DFT results

iridium (space group Fm3̄m), free-standing 0.68 nm thick (110) film, 5 atomic planes, ordered array of 9.5 O adatoms per nm² on the upper surface, at 300 K, current flow in the [001] direction / DFT-r2SCAN (remark: not checked against measurements) / ballistic electrical conductance per unit width with a rigid -0.2 eV shift of the Fermi level: 9.03 G₀/nm / ballistic electrical conductance per unit width with a rigid -0.1 eV shift of the Fermi level: 7.16 G₀/nm / ballistic electrical conductance per unit width with a rigid +0.1 eV shift of the Fermi level: 7.76 G₀/nm / ballistic electrical conductance per unit width with a rigid +0.2 eV shift of the Fermi level: 11.0 G₀/nm
isolated system of one neutral scandium atom and one neutral iodine atom, spin-polarized (unrestricted), lowest state found / scalar-relativistic r2SCAN / expectation value of the S² operator with the atoms 1.2 Å apart: 6.01 / expectation value of the S² operator with the atoms 1.3 Å apart: 2.19 / expectation value of the S² operator with the atoms 1.4 Å apart: 2.01 / expectation value of the S² operator with the atoms 1.5 Å apart: 2.01 / expectation value of the S² operator with the atoms 1.6 Å apart: 2.01 / expectation value of the S² operator with the atoms 1.8 Å apart: 0.00
B2 ZnAu (space group Pm3̄m), r2SCAN lattice parameters and atomic positions / DFT-r2SCAN (remark: the lattice has imaginary phonons at 295 K in one or more functionals) / average Fermi velocity: 15.8 ×10⁵ m/s
dissociation of Ru(acac)3* into Ru(acac)2* and acac* on Ru(0001) with 5.0 preadsorbed H atoms per nm², 1.59 nm² cell, acac: acetylacetonate / optB88-vdW//rev-vdW-DF2 (remark: the same calculation in rev-vdW-DF2 missed its lab check on clean surfaces' barriers; the search may have missed a lower arrangement of the layer; DFT didn't follow the whole path) / barrier height from the adsorbed reactant to the transition state: 0.19 eV
interstitial Mo in amorphous TiO₂, q = +4, average of the lowest-energy sites of the cells / DFT-r2SCAN (remark: this method missed its lab check; a learned potential made the glass; charge or spin leaves the guest in some cells) / nearest-neighbor distance of Mo: 1.90 angstrom
SiBr₄/C54-TiSi₂(001) adsorption system with a bare substrate, coverage 0.64 per nm², reacted: split into SiBr2 (on Si and Ti) and 2 × Br (on Ti), 2 Br-Si bonds opened / optB88-vdW (remark: not checked against measurements; the thin slab distorts; the surface is metastable, as it has a lower form; other products may be lower) / ΔE_ads, reactive, from the gas phase (exothermic < 0): -4.38 eV
In-Zn-O in the amorphous phase (In:Zn at. ratio 1:5), In atom (neighbours O at 2.12, 2.13, 2.13, 2.17 and 2.21 Å; nearest metal In at 3.07 Å; 3.92 Å from the defect) at an O vacancy (charge +1; the missing O was bonded to 1 In and 3 Zn; nearest metals Zn at 1.7 Å, Zn at 2.3 Å, Zn at 2.4 Å, In at 2.6 Å and Zn at 3.3 Å) / HSE06 on r2SCAN geometries (remark: not checked against measurements; a learned potential made the glass; this method's Ga and In couplings were 30 to 70% too small in two measured radicals; the isotropic part lacks core polarization; this form is never the stable one in HSE06) / ¹¹⁵In Fermi contact hyperfine coupling: 37.2 MHz / principal hyperfine parameter Aii of ¹¹⁵In (smallest in magnitude): 34.4 MHz / A_mid(¹¹⁵In) (hyperfine principal value of intermediate magnitude): 35.0 MHz / ¹¹⁵In hyperfine coupling tensor principal component (largest in magnitude): 42.2 MHz
the gas-phase reaction RhF5 → RhF4 + F / RPBE//PBE0-D3(BJ) (remark: not checked against measurements) / ΔrH(298 K): 180.1 kJ mol⁻¹
short-circuited SrRuO₃/BaTiO₃/SrRuO₃ (001) capacitor with a tetragonal P4mm film and SrO-terminated electrodes, tFE = 13 cation layers, TiO₂-terminated, cubic perovskite SrRuO₃ strained to the FE lattice, sharp interfaces, single domain / PBEsol on r2SCAN+rVV10 geometries (remark: not checked against measurements; a band edge may be pinned at the Fermi level) / out-of-plane electric field Ez inside the film (negative if antiparallel to P): -2.0 MV/cm
one Ni adatom on free-standing monolayer 1H-MoS₂ with three vacant S columns around one ring / r2SCAN+rVV10 (remark: not checked against measurements; assumes that the spin changes freely; leaving the opening costs more) / through-sheet diffusion barrier from where the atom lands: 0.70 eV
ReCl₃⁻ + Cl dissociation channel of electron attachment to an isolated ReCl₄ molecule / B2GP-PLYP-D3(BJ)//ωB97X-D3(BJ) (remark: not checked against measurements; a ground state's spin is unsure) / thermochemical onset at 0 K: 0.95 eV
decomposition of adsorbed CH₃N(CH)CCH to adsorbed CH₃NCCH and adsorbed CH on Al/Co-terminated CoAl(110) / RPBE//rev-vdW-DF2 / barrier height from the adsorbed reactant to the transition state: 0.65 eV
aqueous cleavage of the Si-O bond of Si(OH)3-OAs(OH)2 (a cluster model of arsenic-doped oxide) by F⁻, with 3 extra explicit water molecules and 1 M etchant, via an associative route / B3LYP-D4/C-PCM (remark: this method missed its lab check) / Gibbs free energy rise ΔG (25 °C, between the two barrier-defining points of ωB97M-V): 50.1 kJ mol⁻¹
second intermediate in the aqueous cleavage of the Si-N bond of Si(NH2)2F-NH2 (a cluster model of silicon nitride) by water, 3 further explicit waters, in pure water, associative path; at this point: adduct / ωB97M-V/SMD//B3LYP-D4 / Wiberg bond index of the Si–N bond to the leaving group: 0.41 / q_IAO(central Si): 1.81 e / q_IAO(leaving N): -0.77 e / WBI of the newly formed Si–O bond: 0.66
amorphous 3:1:2 indium-gallium-zinc oxide, In atom (neighbours O at 2.13, 2.17, 2.17, 2.17, 2.22 and 2.27 Å; nearest metal Zn at 2.91 Å), defect-free, melt-quenched sample 2 / DFT-r2SCAN (remark: not checked against measurements; a learned potential made the glass) / ΔEB(In 1s, initial state) with respect to the pristine-film In average: -0.26 eV
beta-Ga2O3 (space group C2/m), Fe on Ga's site, octahedral Ga site, charge +2, 3 unpaired electrons, no free-carrier scattering, 1e20 defects/cm³ / HSE06 (partly with r2SCAN force constants) + T-matrix and Boltzmann transport (remark: the same calculation in r2SCAN missed its lab check on dopants that give free carriers; the defect's scattering is probably a little low; leaves out scattering by the defect's spin or reorientation; the change in the bonds probably reaches beyond the atoms calculated; the longest shear waves are probably too slow) / defect contribution to the mean phonon scattering rate at 1 THz: 0.54 ns⁻¹
bare MgO(100) surface, F atom (bonded to Mg of the surface; accepting an H bond from O) of reacted HF (split into F (on Mg) and H (on O)), surface coverage 0.71 nm⁻² / r2SCAN ΔSCF on r2SCAN+rVV10 geometries (remark: not checked against measurements; other products may be lower) / F 1s XPS chemical shift referenced to the F atom bonded to H in the free HF molecule: -6.39 eV / initial-state contribution to the F 1s core-level shift relative to F bonded to H in gas-phase HF: -3.51 eV / F 1s core-level shift minus its initial-state part, relative to F bonded to H in gas-phase HF: -2.88 eV
all-amorphous SiO₂-on-InGaZnO₄ stack, O atom (bonded to 1 Si at 1.67 Å and 2 In at 2.09 to 2.19 Å; 2.9 Å from the defect's centre; 1.2 Å into the amorphous InGaZnO4 from the interface) at an O vacancy with added F (charge +1; 1.3 Å into the amorphous InGaZnO4 from the interface) in a stack / PBEsol ΔSCF on HSE06 geometries (remark: atoms' shifts narrowly missed their lab check; one small model of the interface; includes a wider rearrangement of the stack) / O 1s chemical shift relative to the same atom in the absence of the defect: 0.84 eV / O 1s binding-energy shift excluding final-state screening, vs. the same atom with no defect: 0.82 eV / O 1s chemical shift due to final-state effects, relative to the same atom in the defect-free system: 0.02 eV
β-trisilicon tetranitride (space group P6₃/m), defect pair of a missing N atom and a Ge substitutional on Si (v_N–Ge_Si), N site with Si coordination number 3 and average bond distance 1.73 Å, supercell moment 1 μB for charge 0, 0 μB for charge -1, metastable atomic arrangement for charge -1 / DFT-r2SCAN (remark: such values missed their lab check) / emission FWHM at 0 K for electron capture in charge state 0: 0.55 eV / PL band width W(0 K) for hole capture by the -1 state: 0.54 eV
In-Zn-O in the amorphous phase (In:Zn at. ratio 1:1), O atom (neighbours Zn at 1.96 Å (which has 4 O), Zn at 2.02 Å (4 O), In at 2.26 Å (5 O), In at 2.27 Å (6 O); 2.52 Å from the defect) at an O vacancy (charge +2; the missing O was bonded to 2 In and 1 Zn; nearest metals In at 2.1 Å, Zn at 2.2 Å, In at 2.3 Å, Zn at 2.9 Å and In at 2.9 Å), convolved with a 1 eV broadening function, energies calibrated on the observed peak of ZnO / LAK with a full core hole on r2SCAN geometries (remark: such values missed their lab check; a learned potential made the glass) / O K-edge absorption threshold (taken at a cross-section of 0.25 Mb): 531.48 eV / O K-edge XAS intensity-weighted average energy (IWAE, 528–548 eV): 538.06 eV / oxygen K-edge absorption peak energy (1st of 3 peaks): 534.2 eV / E_peak (O K-edge XAS, 2nd of 3 peaks): 537.3 eV / O K-edge XANES peak position (peak 3 of 3): 545.2 eV
gaseous BO, name: boron monoxide / binary-encounter-Bethe (BEB) theory on Hartree-Fock orbitals with an ωB97M-V threshold (remark: not checked against measurements) / total electron-impact ionization cross section at the peak: 3.03 Å² / peak position of the electron-impact ionization cross section: 87 eV
a-In₂O₃, In atom (bonded to 6 O; 3.20 Å from the defect) at interstitial H (charge +1; as a hydroxyl; nearest metals In at 2.6 Å, In at 2.6 Å, In at 2.9 Å, In at 3.0 Å and In at 3.2 Å) / LAK on r2SCAN geometries (remark: such values missed their lab check, which had only other elements; a learned potential made the glass) / ¹¹⁵In quadrupolar coupling constant C_Q: 109 MHz
interstitial Ru in amorphous Nb₂O₅, q = +1, midgap Fermi level, mean over the most stable site in each supercell / HSE06 on r2SCAN geometries (remark: not checked against measurements; a learned potential made the glass; charge or spin leaves the guest in some cells; an electronic state is unsure) / solution energy with a gas-phase Ru atom as reference: -4.89 eV
otherwise H-passivated Si(001)-2×1 surface with rebonded SB steps, reaction Al(CH3)3(g) → Al(CH3)2* + CH3* (dissociative adsorption) at two neighbouring rebonded atoms at a step's foot (bare Si and bare Si), 4.73 nm² surface cell / r2SCAN+rVV10 / zero-point correction to E_ads before reaction: 0.01 eV / difference in zero-point energy between the product and the separated reactants (product minus reactants): 0.09 eV
gas-phase dissociative electron attachment e⁻ + SbH2(SMe) → SbH2⁻ + SMe / ωB97M-V//ωB97X-D3(BJ) (remark: not checked against measurements) / thermochemical onset at 0 K: 1.01 eV
Mo vacancy in a stack of amorphous Al2O3 between Mo(110) electrodes with 6.2 more O per nm², outermost electrode layer at interface 1, site coordinated by 6 Mo + 3 O, 8.9×10¹³ cm⁻² / DFT-PBEsol (remark: one site in one model; not checked against measurements) / formation energy at the electrode's Fermi level (against bcc Mo): 1.43 eV
gaseous NiCl2(thf), name: dichloro(tetrahydrofuran)nickel / B2GP-PLYP-D3(BJ)//ωB97X-D3(BJ) (remark: not checked against measurements) / E(neutral) − E(anion) with both at the neutral equilibrium geometry: 2.26 eV / adiabatic electron affinity: 2.45 eV / anion vertical detachment energy: 2.80 eV
amorphous 1:3:2 indium-gallium-zinc oxide, O atom (bonded to 2 Ga and 2 Zn; to 2 Ga and 1 Zn without the defect; 3.04 Å from the defect) at an O vacancy (charge 0; the missing O was bonded to 1 In and 2 Ga; nearest metals Ga at 1.5 Å, Ga at 1.6 Å, In at 2.7 Å, Zn at 3.3 Å and In at 3.5 Å) / DFT-r2SCAN (remark: not checked against measurements; a learned potential made the glass; with the core hole its sign may differ) / ΔEB(O 1s, initial state) with respect to the pristine-film O average: -0.14 eV / change in the atom's initial-state O 1s binding energy on introducing the defect: -0.25 eV
isolated system of one neutral lithium atom and one neutral oxygen atom, lowest-energy state found, zero impact parameter, as a function of c.m. collision energy / scalar-relativistic r2SCAN (remark: not checked against measurements) / closest-approach distance at 1 eV: 1.088 angstrom / closest-approach distance at 3 eV: 1.024 angstrom / closest-approach distance at 10 eV: 0.884 angstrom / closest-approach distance at 30 eV: 0.670 angstrom / closest-approach distance at 100 eV: 0.4309 angstrom / closest-approach distance at 300 eV: 0.2824 angstrom
4H-SiC (space group P63mc), Sc on Si's site, 4H polytype, quasi-cubic (k) Si site, charge -1, no free-carrier scattering, 1e20 defects/cm³, averaged over directions / r2SCAN + T-matrix and Boltzmann transport (remark: this method missed its lab check on dopants that give free carriers) / κL (300 K, defect mass perturbation only): 339 W m-1 K-1
HfZrO4 (space group Pc), Co on Hf's site, net spin 2 μB at charge +1 and 3 μB at charge 0, in a metastable form at charge 0 / HISS (remark: the same atoms are lower as another defect; a lower electronic state was found; this method missed its lab check) / (1+/0) thermodynamic transition level above the valence band edge: 1.29 eV / (1+/0) thermodynamic transition level below the conduction band edge: 5.21 eV
cubic calcium difluoride, P substitutional on Ca (P_Ca) / DFT-HSE06 (remark: this charge state isn't settled) / shortest P–Ca separation, defect charge -5: 2.77 angstrom / displacement of P from the lattice site in charge state -5: 1.31 angstrom